- tetragonal Ga2TeSe in P4/mbm: PBEsol (remark: doubtful: it includes the strain energy of another functional's geometry) energy relative to the Fmmm order -10.87 meV/atom
- monoclinic In2TeS in P2_1/m: WC (remark: doubtful: it includes the strain energy of another functional's geometry) energy relative to the Fmmm order -13.54 meV/atom